First-principles data

PBEsol run on In3Ga2AlN6 in R3, Cd substituting for Ga (site 1 of 2), 1 in 4 finished: ΔE_sub = 2.9 eV
r²SCAN+D3(BJ) run on BaMgAu2Ga in I-4m2 finished: DOS near EF (about ±0.4 eV) = 0.505 states/eV per atom
HSE06+D3(BJ) run on Sn2Ge2SSe7 in P3m1, neutral antisite germanium on the selenium sublattice (Ge_Se) (site 1 of 7), 36-atom cell, from the pure elements (remark: doubtful: it includes the strain energy of another functional's geometry) finished: ΔEf = 0.7 eV
HSE06 run on ZrTiAs2 in R3m (remark: doubtful: it includes the strain energy of another functional's geometry) finished: heat of formation = -1.1 eV atom⁻¹
r²SCAN+D3(BJ) run on TiSn2PtS8 in P2/m, neutral hydrogen interstitial (H_i), 24-atom cell, from the pure elements finished: ΔEf = 0.2 eV
r2SCAN run on Ti3Nb2Ge3 in P6_3/mcm, neutral antisite niobium on the titanium sublattice (Nb_Ti), 32-atom cell, from the pure elements finished: ΔEf = 0.5 eV
PBEsol run on Ba4AuPSeS in Pm (remark: doubtful: the gap is so narrow that the bands may be inverted) finished: directionally averaged hole effective mass (harmonic mean) = 0.538 m0
PBEsol run on In6AlPSb6 in P1, lead atom occupying an indium lattice site (Pb_In) (site 3 of 3), 1 in 12 (remark: doubtful) finished: ΔE_sub = 0.9 eV
PET-OMat-S (machine-learned potential) run on PdPtAuZn in I4/mmm finished: polycrystalline shear modulus in the Voigt-Reuss-Hill approximation = 40.87 GPa, Young's modulus (Voigt–Reuss–Hill average) = 113.0 GPa, highest Γ-point phonon frequency of the simulation cell = 206.4 cm^-1, energy relative to the composition-weighted average of Pd2AuZn and Pt2AuZn in their P4/mmm forms = -3.617 meV/atom, Poisson's ratio (Voigt–Reuss–Hill average) = 0.383, polycrystalline P-wave velocity = 3.780 km s⁻¹
sX-LDA run on Sc2Ga3AlN6 in Cmmm, (010) surface, 6.4 Å film finished: E_vac − E_CBM = 3.6 eV
HSE06 run on Sr3In11 in C2/m, K substituting for Sr (12-fold site), 1 in 6 finished: DOS near EF (about ±0.4 eV) = 0.342 states/eV per atom
r2SCAN run on Cd5HgS4Te2 in P1, neutral Te vacancy (next to 3 Cd and 1 Hg), 24-atom cell, from the pure elements finished: ΔEf = 1.6 eV
PBEsol run on K6H4ClF in C2/m finished: volume = 23 Å^3/atom
HSE06 run on Al3As2Sb(10-10) in P6_3mc, 3.6 Å film finished: surface energy γ = 0.5 J m-2
PBEsol run on cubic gallium phosphide, bismuth atom occupying a phosphorus lattice site (Bi_P), 12.5% Bi finished: calculated largest gap near EF = 0.376 eV, calculated energy separation between the highest filled and lowest empty states = 0.376 eV [measured: GaP (F-43m): band gap = 2.24 eV (p-type)]
r2SCAN run on Zr2Ti2GeSi in P4mm, neutral antisite silicon on the germanium sublattice (Si_Ge), 24-atom cell, from the pure elements finished: ΔEf = 0.0 eV
PBEsol run on PuAl2 in Fd-3m, lanthanum atom occupying a plutonium lattice site (La_Pu), 1 in 16 (remark: doubtful: the moment doesn't fit the electron count, so bands are partly filled on this k-mesh) finished: total spin magnetic moment of the cell = 5.193 μB, maximum local spin moment = 4.914 μB
OFR2 run on rhenium trioxide (ReO3) in P6/mmm, (10-10) surface, 12.3 Å film (remark: doubtful: it includes the strain energy of another functional's geometry) finished: surface energy γ = 1.0 J m-2
PBEsol run on V3Al in Pm-3n, Cr substituting for Al, 1 in 8 finished: DOS near EF (about ±0.4 eV) = 1.346 states/eV per atom, total spin magnetic moment of the cell = 0.000 μB, maximum local spin moment = 0.000 μB
PBEsol run on Cr2ZrS4(0 0 1) in C2/m, 10.8 Å film finished: magnetic moment per atom = 0.9 μB/atom
r2SCAN run on bismuth orthosilicate (Bi4Si3O12) in I-43d, zinc atom occupying a bismuth lattice site (Zn_Bi), 1 in 8 finished: unit cell dimension a = 10.27 Å, average nearest-neighbor distance at the 3-coordinate dopant site = 1.923 Å, per-atom volume change ΔV/V0 = -1.158 %
HSE06 run on Co7Ga3(1 0 0) in C2/m, 11.3 Å film (remark: doubtful: the cells may differ in a second way, such as a distortion that only some of them made, so their differences needn't come from the stated change) finished: magnetic moment per atom = 1.2 μB/atom
r²SCAN+rVV10 run on CoNiInSb(0 0 1) in P2_1, 15.3 Å film finished: DOS near EF (about ±0.2 eV) = 0.581 states/eV per atom
PET-MAD-S 1.6 (machine-learned potential) run on InAl5N5As in P3m1, lead atom occupying an indium lattice site (Pb_In), 1 in 4 finished: ΔE_sub = 2.0 eV
LAK run on Co3CuAl4 in P4/mmm, neutral cobalt vacancy defect (Vac_Co) (site 2 of 2), 32-atom cell finished: DOS near EF (about ±0.4 eV) = 0.366 states/eV per atom
r²SCAN+D4 run on Na2HOBr(0 1 0) in P2_1/m, 3.7 Å film (remark: doubtful: this method may have relaxed the cell to another structure than the given one) finished: VBM depth below vacuum = 6.1 eV
HSE06 run on MgSc5Cu3Ni3 in Imm2 finished: DOS near EF (about ±0.4 eV) = 0.513 states/eV per atom, energy relative to the composition-weighted average of MgSc5Cu6 and MgSc5Ni6 in their Immm forms = 3.712 meV/atom
r²SCAN+D3(BJ)-ATM run on YScN2 in R3m, silicon atom occupying a nitrogen lattice site (Si_N) (site 8 of 8), 1 in 24 finished: total spin magnetic moment of the cell = 1 μB, maximum local spin moment = 0.263 μB
vdW-DF2 run on Ga2Al2N3As in Cm finished: DOS near EF (about ±0.4 eV) = 0.050 states/eV per atom
MS-PBEl run on ZrPtSSe3 in Cm, free-standing 2D crystal, 2 layers (remark: doubtful) finished: directionally averaged hole effective mass (harmonic mean) = 0.500 m0
LDA run on Sc2SiSe(11-20) in R-3m, 3.8 Å film (remark: doubtful: it includes the strain energy of another functional's geometry) finished: surface energy γ = 1.3 J m-2
PBEsol run on CdZn2Te3 in Cmc21, (100) surface, 6.6 Å film finished: VBM depth below vacuum = 5.6 eV